DFT results

| Compound | Space group | Case | Method | Remark | Result |
|---|---|---|---|---|---|
| amorphous InGaZnO_x (In/Ga/Zn molar ratio 1/1/2) | - | O atom (neighbours Ga at 1.91 Å (which has 5 O), Zn at 2.08 Å (4 O), Zn at 2.09 Å (4 O), In at 2.21 Å (6 O); 2.25 Å from the defect) at an O vacancy (charge +2; the missing O was bonded to 1 In, 1 Ga and 2 Zn; nearest metals Zn at 1.7 Å, In at 2.3 Å, Ga at 2.5 Å, Zn at 3.1 Å and Zn at 3.3 Å) | r2SCAN with a full core hole | such values missed their lab check; a learned potential made the glass; includes a lasting rearrangement of the glass | O K-edge absorption onset shift relative to the same atom without the defect 0.04 eV; O K-edge XAS centroid shift vs. the same atom in the defect-free structure -0.15 eV |
| CH3OH on the (10-15) surface of ruthenium | - | - | detailed balance with unit sticking on r2SCAN+rVV10//rev-vdW-DF2 | the same calculation in rev-vdW-DF2 missed its lab check on binding energies | log10 k_des (s⁻¹) at 200 °C 4.0; log10 k_des (s⁻¹) at 300 °C 6.1; log10 k_des (s⁻¹) at 400 °C 7.5 |
| adsorbate-free amorphous HfO2 | - | etch step CH3F(g) → CH3 (on 1 O) + F (on 1 Hf) (CH3F breaking its C-F bond), 1.19 nm² cell | RPBE//r2SCAN+rVV10 | not checked against measurements; one patch of a glass that a learned potential made | E_ads before reaction (negative = bound) -0.36 eV; ΔE_rxn (separated reactants → product) -1.06 eV |
| Ru(Me-amd)2(CO)2 adsorbed on Al-terminated RuAl(100) | - | Me-amd: N,N'-dimethylacetamidinate | rev-vdW-DF2 | - | ΔE_ZPE upon adsorption -0.02 eV; net atoms-in-molecules (AIM) charge of the adsorbate -2.20 e; change in work function due to adsorption of one adsorbate per 1.61 nm² -0.57 eV; largest harmonic frequency of the adsorbed species 3057 cm⁻¹ |
| elementary step TiBr3* + * → TiBr2* + Br* on C54-TiSi2(111) with Si termination | - | - | r2SCAN+rVV10//rev-vdW-DF2 | this method puts whole depositions too far uphill | surface reaction energy ΔE, each adsorbate in its own cell -0.09 eV |
| the aqueous cleavage of the Si-O bond of Si(OH)3-OSi(OH)3 (a cluster model of SiO2) by H2F3⁻ | - | 3 further explicit waters, etchant at 1 mol/L, associative path | PBE0-D3(BJ)/SMD//B3LYP-D4 | this method missed its lab check; the change with temperature is unreliable | log10 of the reaction rate per bond in 1/s from the Eyring equation at 80 °C with 1 M etchant 6.0 |
| gas-phase ion-pair formation e⁻ + SiH2(iBu) → SiH2⁻ + iBu⁺ (rearranged) + e⁻ | - | - | CCSD(T)//ωB97X-D3(BJ) | not checked against measurements | thermodynamic threshold energy at 0 K 8.14 eV |
| Al-for-Co substitution at the fluorite CoSi2 Σ3 (112)[1-10] STGB | - | substituting for Co 2.0 Å from the boundary plane, one solute atom per 1.04 nm² | r2SCAN | not checked against measurements | bulk-to-segregation-site energy difference for the solute, substitutional in bulk CoSi2 as reference (negative = exothermic segregation) 0.08 eV |
| eta2-CuAl | C2/m | (111) top surface, current along [1-10], single crystal with fully diffuse surfaces | r2SCAN + a Boltzmann size-effect model | not checked against measurements; its bulk resistivity comes from a calculation that missed its lab check | ρ(295 K) of a square wire, w = h = 5 nm 34.7 μΩ·cm; ρ(295 K) of a square wire, w = h = 10 nm 20.6 μΩ·cm; ρ(295 K) of a square wire, w = h = 20 nm 13.1 μΩ·cm |
| α-cristobalite SiO2(101) surface with 4.9 single silanol groups per nm² | - | band of the torsion of OH bonded to Si (one mode per cell) at the reacting site after the step O-H* + HfBr4 → O-HfBr3* + HBr, 1.6 nm² cell | PBEsol | such values missed their lab check in r2SCAN+rVV10; the product may have lower forms | harmonic vibrational frequency 512 cm⁻¹ |
| isolated Mo adatom on Mg(0001) | - | - | r2SCAN+rVV10 | - | minimum adatom–Mg distance in the ground-state adsorption geometry 2.82 angstrom; vertical adatom height in the most favourable adsorption site, referenced to the clean surface's outermost atom 2.00 angstrom; abs(μ_spin) on the adatom (Hirshfeld, lowest site) 4.52 Bohr magnetons |
| 1L-SnSe in the SnS-type phase | - | at +4% strain along the armchair axis with the other axis held, relaxed from a polar start | LDA | not checked against measurements | armchair-direction 2D stress (positive in tension) 1.21 N/m; stress along the zig-zag direction (2D, positive for tension) 0.93 N/m |
| the aqueous cleavage of the Ge-Ge bond of Ge(GeH3)(OH)2-GeH3 (a cluster model of germanium) by HF2⁻ | - | 3 further explicit waters, etchant at 1 mol/L, an alternative to the lowest path found, direct path with no adduct | r2SCAN-D4/SMD//B3LYP-D4 | this method missed its lab check; ωB97M-V's barriers for Ge and SiGe are far above those from measured etch rates | Gibbs free energy barrier at 25 °C (largest rise from the reactants or any preceding minimum) 128.4 kJ/mol |
| adsorbed C2H6 on Al/Co-terminated CoAl(110) | - | - | detailed balance with unit sticking on optB88-vdW//rev-vdW-DF2 | the same calculation in rev-vdW-DF2 missed its lab check on binding energies | log10 k_des (s⁻¹) at 200 °C 11.3; log10 k_des (s⁻¹) at 300 °C 11.7; log10 k_des (s⁻¹) at 400 °C 11.9 |
| gas-phase dissociative ionization e⁻ + CHCl=CHCl → CHClCH⁺ (rearranged) + Cl + 2 e⁻ | - | parent molecule: (Z)-1,2-dichloroethylene | PBE0-D3(BJ)//ωB97X-D3(BJ) | - | thermodynamic threshold energy at 0 K 12.03 eV |
| gas-phase dissociation Co(allyl)(CO)2 → Co(CO)2 + allyl | - | - | PBE0-D3(BJ)//ωB97X-D3(BJ) | not checked against measurements | energy required to break the bond at T = 0 K 2.44 eV |
| the reaction WH2* + H* → WH* + H2* on W(110) | - | - | rev-vdW-DF2 | this method puts whole depositions too far uphill | surface reaction energy ΔE, each adsorbate in its own cell 1.28 eV |
| surface reaction CpAl(N(CH3)2)2(ads) → CpAl(N(CH3)2)(ads) + N(CH3)2(ads) on Al/Rh-terminated RhAl(110) | - | - | r2SCAN+rVV10//rev-vdW-DF2 | the same calculation in rev-vdW-DF2 missed its lab check | forward barrier Ea,fwd, referenced to the adsorbed reactant 1.11 eV; apparent activation barrier, referenced to the gas-phase reactant -2.25 eV |
| gas-phase reaction Al(CH3CH(CH2)CH3)2(MeCp) → Al(CH3CH(CH2)CH3)2 + MeCp | - | - | a collision-limit estimate on PBE0-D3(BJ) with Lindemann falloff | not checked against measurements | log10 of the upper-bound first-order rate constant (s⁻¹) at 300 °C under 100 Pa of N2 -8.9 |
| F on O's site in amorphous In-Ga oxide (In:Ga = 1:2) | - | at an O site originally bonded to Ga at 1.89 Å, Ga at 2.10 Å, In at 2.21 Å, In at 2.24 Å, Fermi level at the conduction band minimum, against ½F2 and ½O2 | HSE06 (relaxed in HSE06) | a learned potential made the glass; not checked against measurements; one site in one model; includes a lasting rearrangement of the glass | formation energy of the defect in the -1 charge state 0.41 eV |
| gas-phase protolysis CoCp(CO)2 + CH3OH → Co(CH3O)(CO)2 + CpH | - | - | transition-state theory with Eckart tunneling on r2SCAN-D4//ωB97X-D3(BJ) | the same calculation in ωB97M-V missed its lab check on rates; needs a change of spin, so may be far slower | log10 k (k in cm³ molecule⁻¹ s⁻¹, 100 °C, triplet path, high-pressure limit) -31.8; log10 k (k in cm³ molecule⁻¹ s⁻¹, 200 °C, triplet path, high-pressure limit) -27.8; log10 k (k in cm³ molecule⁻¹ s⁻¹, 300 °C, triplet path, high-pressure limit) -25.3; log10 k (k in cm³ molecule⁻¹ s⁻¹, 400 °C, triplet path, high-pressure limit) -23.4 |
| SiClCH3* → CH3* + SiCl* on Si-terminated tetragonal WSi2(112) | - | - | RPBE//rev-vdW-DF2 | not checked against measurements | surface reaction energy ΔE, each adsorbate in its own cell -0.23 eV |
| cobalt | P63/mmc | Ti on Co's site at the basal ⟨a⟩ edge dislocation, Burgers vector 1/3⟨11-20⟩, line along ⟨1-100⟩, glide plane (0001), one defect per 8.7 Å of line | r2SCAN on RPBE geometries | this method missed its lab check in other metals; this method wrongly puts fcc cobalt below hcp | segregation energy to the dislocation, sign chosen so that positive means attraction 0.32 eV |
| amorphous form of InGaZnO4 | - | O atom (bonded to 2 In and 2 Ga; to 1 In and 2 Ga without the defect; 3.28 Å from the defect) at interstitial H (charge +1; as a hydroxyl; nearest metals In at 2.6 Å, In at 2.7 Å, Ga at 3.0 Å, Ga at 3.0 Å and Zn at 3.4 Å) | r2SCAN | not checked against measurements; a learned potential made the glass; without the cell's charged background, about 0.2 eV higher per unit of positive charge; with the core hole its sign may differ | O 1s binding energy shift in the initial-state approximation, relative to the O mean in the pristine film 0.43 eV; initial-state ΔBE(O 1s) vs. the same atom without the defect 0.51 eV |
| wurtzite-type Al0.75Sc0.25N with yttrium substituted on 8.33% of the cation sites | - | (0001) film at +2% biaxial strain, one quasi-random Al32Sc12Y4N48 cell, single domain | r2SCAN | not checked against measurements | second-order elastic constant C11 274 GPa; second-order elastic constant C12 129 GPa; second-order elastic constant C13 122 GPa; second-order elastic constant C33 190 GPa; second-order elastic constant C44 109 GPa |
| m-Hf0.5Zr0.5O2 (100) slab in vacuum (P21/c, 6 cation layers) | - | Hf and Zr in alternate planes, with 4 H2O taken up on each face per 27 Å² cell | r2SCAN on r2SCAN+rVV10 geometries | not checked against measurements; some molecules are loosely bound and turn easily; sensitive to the arrangement of H | size of the vacuum-level shift from one face to the other 0.09 eV |
| aluminum arsenide | - | P_Al, neutral, 1e20 defects/cm³ | r2SCAN + T-matrix and Boltzmann transport | this method missed its lab check | phonon thermal conductivity at 300 K with the defect's mass mismatch but unchanged force constants 99.6 W/m·K; lattice thermal conductivity κL at 300 K including only the force-constant perturbation of the defect 26.5 W/m·K |
| ZnO (P63mc) with Ti on 2.78% of the Zn sites (1.2×10²¹ cm⁻³) | - | periodic array of neutral dopants, at the undoped r2SCAN lattice, no spin-orbit coupling | HSE06 on r2SCAN geometries | not checked against measurements | Fermi energy measured from the bottom of the conduction band for rigid filling of the undoped host bands with as many electrons 1.663 eV; Fermi-level density of states N(EF) for the same number of electrons in rigid host bands 2.9e+21 per eV per cm³ |
| bare Mo(110) versus amorphous Si3N4 with 4.3 NH2 and 4.3 NH per nm² | - | initial uptake of MoOF4 after the inhibitor aniline (100 Pa; a layer with a one-molecule gap in each cell wherever it stays), precursor at 10 Pa | transition-state theory on rev-vdW-DF2//r2SCAN+rVV10 (no better than guessing on published processes) | this method missed its lab check on sticking probabilities; first steps on ideal surfaces, not a film's selectivity; one patch of a glass that a learned potential made; the slab has a lower form; this approach missed its lab check on selectivity; uptake on Mo(110) may be too high | log10[uptake rate on Mo(110) / uptake rate on Si3N4] at 250 °C 0.0; log10[uptake rate on Mo(110) / uptake rate on Si3N4] at 400 °C 0.1; log10[uptake rate on Mo(110) / uptake rate on Si3N4] at 550 °C 0.2 |
| Mo(110), with half a layer of O in threefold hollows (2×1) | - | F atom (bonded to 3 Mo of the surface) of adsorbed atomic F, coverage 0.89 per nm² | r2SCAN ΔSCF on r2SCAN+rVV10 geometries | not checked against measurements | F 1s binding energy plus the adsorbate-free surface's work function minus the 1s binding energy of F bonded to H in gaseous HF -4.86 eV; initial-state component of the F 1s binding energy shift with respect to F bound to H in gaseous HF, vacuum-referenced by adding the adsorbate-free surface's work function 0.80 eV; final-state relaxation contribution to the F 1s chemical shift from fluorine bonded to hydrogen in the free HF molecule, vacuum-referenced by adding the adsorbate-free surface's work function -5.66 eV |
| Rh | Fm-3m | interstitial Ar, most stable site, Ar next to 4 Rh | r2SCAN | - | shortest Ar-Rh interatomic distance 2.12 angstrom; distance from Ar to the nearest ideal Rh lattice site 1.65 angstrom |
| antiparallel bilayer of H-WTe2 on H-MoTe2 sliding from AbA BaB to AbA CbC stacking | - | sites lettered from the bottom, anions in capitals, strained to a common lattice | HSE06-D3(BJ) on r2SCAN+rVV10 geometries | not checked against measurements | change in the electrostatic potential jump, upper minus lower vacuum -1.0 mV; switchable 2D polarization (half the absolute change in out-of-plane dipole moment per unit area) 0.004 pC/m |